DFT results

When Zn3Sn5O8 (space group #99) is calculated with r²SCAN+rVV10, the electron effective mass is 0.80 m_e.
We ran DFT-PBEsol on a two-dimensional (2D) nanosheet of Pd2GeO6 (space group #12) (3L) and found that its electron effective mass is 1.07 m_e.
When MgZnGa4Se6Te2 (space group C2) is calculated with SCAN, the electron effective mass is 0.17 m_e.
We ran PBEsol+D3 on RbKCl2 (space group #225) and found that its electron effective mass is 0.40 m_e.
When CsKLi2Cd2O4 (space group #8) is calculated with DFT-PBEsol, the electron effective mass is 0.35 m_e.
When HgTeSe2 (space group #12) is calculated with MVS (remark: doubtful), the electron effective mass is 0.27 m_e.
We ran vdW-DF-C09 on Cu2Al4AsPSe4 (space group #21) and found that its electron effective mass is 0.19 m_e.
When CdSiAsP (space group #24) is calculated with DFT-HSE06, the electron effective mass is 0.28 m_e.
We ran HSE12 on HfZrTi6Pd8In4Sb4 (space group #5) (remark: doubtful) and found that its electron effective mass is 0.83 m_e.
We ran r²SCAN+D3(BJ) on a two-dimensional (2D) nanosheet of MoReS4 (space group #6) (1L) (remark: doubtful) and found that its electron effective mass is 1.21 m_e.
When a two-dimensional (2D) nanosheet of Y2CI2 (space group #166) (2L) is calculated with rSCAN, the electron effective mass is 0.35 m_e.
When RbAlSbH (space group #160) is calculated with DFT (LDA), the electron effective mass is 0.15 m_e.
When AuAlS2 (space group R-3m) is calculated with SCAN, the electron effective mass is 0.31 m_e.
When Ag2Au2As3PO8 (space group #6) is calculated with r²SCAN+D3(BJ), the electron effective mass is 0.68 m_e.
We ran DFT-HSE06 on KNaC2 (space group #62) (remark: doubtful) and found that its electron effective mass is 1.28 m_e.
When MgCd4Se5 (space group #82) is calculated with DFT-PBEsol, the electron effective mass is 0.09 m_e.
We ran LDA+U on BaSrLa2CoTe2O12 (space group #146) and found that its electron effective mass is 0.62 m_e.
We ran DFT-r2SCAN on CrAsTe (space group #29) and found that its electron effective mass is 1.37 m_e.
When Hg2Al3GaSe4 (space group Cm) is calculated with DFT-r2SCAN (remark: doubtful), the electron effective mass is 0.33 m_e.
We ran r²SCAN+rVV10 on NaTl2AlF6 (space group #225) and found that its electron effective mass is 0.46 m_e.
When Ca10N4SeS3 (space group P1) is calculated with r²SCAN+D4, the electron effective mass is 0.37 m_e.
When Bi4S2TeSeCl4 (space group #8) is calculated with rev-vdW-DF2, the electron effective mass is 0.55 m_e.
We ran r²SCAN+D3(BJ)-ATM+SOC on a sheet of SnTeS4 (space group C2/m) (5 layers) (remark: doubtful) and found that its electron effective mass is 0.40 m_e.
We ran SCAN+rVV10 on KRb3CdP2 (space group #160) and found that its electron effective mass is 0.28 m_e.